Calculated properties

1. Si: silicon with 3 B and 1 Ga added, and 3 Si removed, structure 667d47: PBEsol energy from the start -0.42 eV
2. HfO2: the (−111) surface of monoclinic HfO2 with 1 Cl, 1 O and 3 H added, structure 722e74: PBEsol energy from the start -5.07 eV